Calculated properties

## γ-InSe, -3% uniaxial strain along [1-100]
HSE06+D3 results
average volume per atom: 29.7 Å³ per atom

## ScTiAg in No. 129
PBEsol results
average volume per atom: 18.6 Å³ per atom

## AlVO₄ in No. 216
PBEsol results
average volume per atom: 21.2 Å³ per atom

## Sc₂InGa₃N₆ in No. 6
r2SCAN results
average volume per atom: 10.6 Å³ per atom